DFT results

According to WC, FeRu2Sc3Si3 (Amm2) (remark: doubtful: it includes the strain energy of another functional's geometry) has an energy of mixing from ScRuSi and ScFeSi in the P-62m structure of 0.028 meV/atom.